When K2WMo2ReO12 (R-3m) (spin-orbit: if heavy) is calculated with the Boltzmann equation for a metal (on r²SCAN's electron-phonon coupling, with PBEsol's spin-orbit correction), the intrinsic (phonon-limited) resistivity ρ at 300 K is 16.13 μΩ cm, the minimum over directions of the phonon-limited resistivity ρ at 300 K (r2SCAN, with SOC correction if any) is 11.62 μΩ cm, the ρ_max/ρ_min over directions (r2SCAN, SOC-corrected where applicable) is 6.16, the electron mean free path λ at 300 K (r2SCAN, with any SOC correction) is 18.1 nm, the Drude relaxation time at 300 K (r2SCAN, with any spin-orbit correction) is 25.0 fs and the r2SCAN square-wire resistivity ρ (w = 8 nm, T = 300 K, any SOC correction included) is 29.6 μΩ cm.
We ran r²SCAN, with independent particles on Mo2AlGe3 (P4mm) and found that its imaginary refractive index k of the film at 365 nm is 3.32 and its 365 nm refractive index (RI) of the film is 4.18.
When PbSeO3 (R3m) is calculated with r²SCAN+rVV10, the bulk elastic modulus is 37 GPa.
When Zn2SiS2 (Imm2) is calculated with r2SCAN, the magnetic moment per atom is 0.00 μB/atom.
We ran r2SCAN on the (0001) surface plane of Cs2PbF6 (P-3m1) and found that its surface energy is 0.15 J/m^2.
We ran r²SCAN+rVV10 on Be2PH (Pmc2_1) and found that its heat of formation is -0.22 eV atom⁻¹.
When K2CuCdSiAs3 (Pm) (gap: HSE06, wavelength: 589, thickness: 500) is calculated with r²SCAN with spin-orbit coupling, by independent particles and with the shift to HSE06's gap, the polarization-dependent absorption edge shift including spin-orbit effects is 1.64 eV, the α at 589 nm with spin–orbit interaction is 25.03 per μm, the solar cell efficiency limit η_max at 500 nm absorber thickness including spin-orbit interaction is 19.9 % and the ion-clamped dielectric constant (independent-particle approximation, SOC included) is 8.62.
When Na2Mg2Zn15 (R-3m) is calculated with r²SCAN, from the optical spectrum, the free-carrier plasma energy is 5.44 eV.
When NiPt3S4 (P4_2/m) is calculated with r2SCAN, the crystal density is 9.68 g/cm³, the ΔE vs. competing phases is 18 meV atom⁻¹ and the E_coh per atom is 4.70 eV atom⁻¹.
We ran Boltzmann equation in r²SCAN on garnet-type La3Sc2Ga3O12 (temperature: 300) and found that its average lattice thermal conductivity at 300 K from the Boltzmann transport equation with r2SCAN is 6.80 W/m-K, its r2SCAN phonon thermal conductivity κ_ph in the direction of poorest heat conduction at 300 K is 6.80 W/m-K, its r2SCAN Boltzmann-transport lattice thermal conductivity anisotropy (highest/lowest direction) at 300 K is 1.00, its mean phonon Γ/ω at 300 K (r2SCAN BTE) is 1.49 % and its coherence fraction κ_C/(κ_P + κ_C) at 300 K from r2SCAN BTE calculations is 11.37 %.
We ran r2SCAN on the (110) surface plane of TaCuSi (I4/mmm) and found that its workfunction is 4.70 eV.
We ran HSE06 with spin-orbit coupling where it matters, over all directions on PtGeTe (P2_13) (carriers: electrons) and found that its CBM effective mass is 0.88 m₀.
When Na2Ca2N (P-3m1) is calculated with r²SCAN+rVV10, the volume is 28.4 Å³/atom.
When La3Ge6N11 (P4bm) (gap: HSE06, wavelength: 589, thickness: 500) is calculated with r²SCAN with independent particles and HSE06's gap, the polarization anisotropy of the absorption onset is 0.12 eV, the optical absorption coefficient α at 589 nm is 0.00 per μm, the photovoltaic efficiency limit for an absorber thickness of 500 nm is 0.0 %, the IPA optical dielectric constant is 5.16 and the Abbe coefficient is 25.3.
We ran r²SCAN with independent particles and HSE06's gap, at long wavelengths on CuNb2HS4 (Pmma) (gap: HSE06, wavelength: 589, thickness: 30) and found that its static refractive index in the independent-particle approximation is 3.08 and its static birefringence Δn (IPA) is 0.395.
We ran r²SCAN+rVV10 on CuAgAsP3 (P2_1/c) and found that its ΔE vs. competing phases is 28 meV atom⁻¹.